{"formula": "Au4 Bi1 In2 Sb1", "sg": "No. 139", "case": "neutral vacancy on the In sublattice, simulation box of 32 atoms", "xc": "r²SCAN", "density of states within about 0.4 eV of the Fermi level [states/eV per atom]": 0.406}
{"formula": "Ba1 Cu1 O2", "sg": "No. 152", "case": "neutral vacancy on the Cu sublattice, simulation box of 36 atoms", "xc": "HISS", "density of states within about 0.4 eV of the Fermi level [states/eV per atom]": 0.234}
{"formula": "Ga4 La2 Pt1 Zn3", "sg": "No. 115", "case": "neutral interstitial Ga, simulation box of 30 atoms", "xc": "optPBE-vdW", "density of states within about 0.4 eV of the Fermi level [states/eV per atom]": 0.366}
{"formula": "ordered Ta0.5Nb0.5C", "sg": "No. 2", "case": "neutral H interstitial, simulation box of 32 atoms", "xc": "r²SCAN", "density of states within about 0.4 eV of the Fermi level [states/eV per atom]": 0.301}
{"formula": "Bi3 Sr2", "sg": "No. 52", "case": "neutral vacancy on the Sr sublattice (site 2 of 2), simulation box of 40 atoms", "xc": "GGA-PBEsol", "remark": "doubtful", "density of states within about 0.4 eV of the Fermi level [states/eV per atom]": 0.395}
{"formula": "La2 Rh1 Si3", "sg": "No. 191", "xc": "HSE", "density of states within about 0.4 eV of the Fermi level [states/eV per atom]": 0.351}
{"formula": "Ni2 Pt1 Si3", "sg": "No. 160", "case": "Al substitutional on Si (site 1 of 3), substituted fraction x = 1/12", "xc": "DFT-LDA", "density of states within about 0.4 eV of the Fermi level [states/eV per atom]": 0.402}
{"formula": "Ir3 La2 Mn1 Si4", "sg": "No. 21", "case": "As substitutional on Si (site 3 of 3), substituted fraction x = 1/12", "xc": "HISS", "density of states within about 0.4 eV of the Fermi level [states/eV per atom]": 0.413, "spin polarisation near the Fermi level [%]": 0.98, "net spin moment of the cell [μB]": 11.77, "largest spin moment on one atom [μB]": 4.063}
{"formula": "Ba1 S8 Ti4", "sg": "No. 166", "xc": "HSE", "density of states within about 0.4 eV of the Fermi level [states/eV per atom]": 0.383, "shear modulus (Hill average) [GPa]": 27.90, "Young's modulus (Hill average) [GPa]": 69.49, "elastic constant C11 [GPa]": 121.6, "elastic constant C12 [GPa]": 26.01, "elastic constant C13 [GPa]": 17.88}
{"formula": "Sc3ZnN2", "sg": "P63/mmc", "case": "In substituting for Zn, 1 in 8", "xc": "r²SCAN", "density of states within about 0.4 eV of the Fermi level [states/eV per atom]": 0.439}
{"formula": "S6 Ta3 Te2 W1", "sg": "No. 1", "case": "P substitutional on S (next to 2 Ta and 1 W), substituted fraction x = 1/24", "xc": "rVV10", "density of states within about 0.4 eV of the Fermi level [states/eV per atom]": 0.578}
{"formula": "La3 O2 Sn1", "sg": "No. 139", "case": "neutral interstitial La, simulation box of 30 atoms", "xc": "GGA-PBEsol", "density of states within about 0.4 eV of the Fermi level [states/eV per atom]": 0.501}